DFT results

At the r2SCAN meta-GGA level, amorphous lanthanum titanium oxide (Ti/(La+Ti) = 0.34) (remark: a learned potential made the glass) shows a static relative permittivity of 23.0.